DFT results

When tetragonal NaCu2VTe4 (P-42m) is calculated with HSE06, the effective mass of electrons is 1.33 m_0. We ran LDA on monoclinic SnGe5SeTe5 (Cm) (remark: doubtful) and found that its effective mass of electrons is 0.28 m_0. We ran GLLB-SC on tetragonal Na2SnBrI3 (I4mm) (at 1.5 gigapascals) and found that its effective mass of electrons is 0.13 m_0. When monoclinic K3BSb2 (C2/c) (constrained to the K3BAs2 lattice) is calculated with rSCAN, the effective mass of electrons is 0.89 m_0. When monoclinic Cd2HgZnS4 (Cm) is calculated with PBEsol, the effective mass of electrons is 0.08 m_0. We ran PBEsol on monoclinic K7Li5Sb4O16 (P2) and found that its effective mass of electrons is 0.45 m_0. When C4H5N3O5 (P-1) is calculated with SOGGA (remark: doubtful), the effective mass of electrons is 5.28 m_0. When orthorhombic CaB4O7 (Cmcm) (+1.2% isotropic strain within the (001) plane) is calculated with r2SCAN, the effective mass of electrons is 0.79 m_0. We ran TASK on orthorhombic SiTe (Cmc2_1) (uniaxial strain ∥ [001]: +1.5%, transverse dimensions constant) (remark: doubtful) and found that its effective mass of electrons is 0.54 m_0. When monoclinic HfAl2F8 (C2/m) is calculated with PBEsol (remark: doubtful), the effective mass of electrons is 5.39 m_0. When Cd3MgZn2Se5Te (Cm) is calculated with PBEsol, the effective mass of electrons is 0.08 m_0. When SnS2 (Fd-3m) (at 3 GPa) is calculated with r2SCAN, the effective mass of electrons is 0.38 m_0. We ran PBEsol on moissanite-6H (SiC) (sheared by +0.75% between the [1-100] and [11-20] axes) (remark: doubtful) and found that its effective mass of electrons is 0.48 m_0. Experiment gives unstrained SiC (6H, P63mc) an electron mass of 0.69 m_e. When 3R beta-CuCNS (-0.8% [11-20] uniaxial strain) is calculated with HSE06, the effective mass of electrons is 0.51 m_0. When tetragonal CuAlTe2 (I-42d) is calculated with PBEsol, the effective mass of electrons is 0.10 m_0. When monoclinic C12H32N2Se9 (C2) is calculated with HSE03 (remark: doubtful), the effective mass of electrons is 4.11 m_0. When MgMnSe2 (P-4m2) is calculated with mTASK, the effective mass of electrons is 0.22 m_0. We ran r2SCAN+D3(BJ)-ATM on monoclinic C5H4Cl2OS2 (C2/c) and found that its effective mass of electrons is 1.77 m_0. When B5PAs3Sb (R3m) (+1% biaxial strain in the (0001) plane) is calculated with GFN1-xTB (tight binding), the effective mass of electrons is 0.39 m_0. When monoclinic CH6N4O4 (P2_1/c) (at 6 gigapascals) is calculated with rVV10 (remark: doubtful), the effective mass of electrons is 3.46 m_0. We ran LDA on monoclinic C5H5NO3S (P2_1/c) (at 4 gigapascals) and found that its effective mass of electrons is 1.69 m_0. When K2SrCdSb2 (P-4m2) is calculated with AK13, the effective mass of electrons is 0.35 m_0. We ran HSE06 on monoclinic Cd2Zn2Se3Te (C2) (+1% isotropic strain within the (001) plane) and found that its effective mass of electrons is 0.11 m_0. When SnSi2O6 (C222) (at 5 GPa) is calculated with PBEsol, the effective mass of electrons is 0.63 m_0. We ran PBEsol on orthorhombic Pb2ZnS2Se (Cmc2_1) (-1% isotropic strain within the (001) plane) and found that its effective mass of electrons is 0.36 m_0. When K3SeO4F (P-43m) is calculated with HSE06, the effective mass of electrons is 0.57 m_0. When rhombohedral CaZnAsI (R-3m) (sheared by +3.6% between the [1-100] and [0001] axes) is calculated with LDA, the effective mass of electrons is 0.14 m_0. When Al2B2N3As (Imm2) is calculated with rev-vdW-DF2, the effective mass of electrons is 0.47 m_0. We ran rev-vdW-DF2 on alpha-WCl6 (at 6 gigapascals) and found that its effective mass of electrons is 0.90 m_0. We ran HSE06+D3(BJ) on triclinic Ge3H10Cl2N2O4 (P-1) and found that its effective mass of electrons is 1.46 m_0. We ran mBJ on monoclinic YInAl2N4 (C2/m) and found that its effective mass of electrons is 0.59 m_0. When hexagonal ordered PbS0.125Se0.875 (P-6m2) is calculated with LDA, the effective mass of electrons is 0.22 m_0.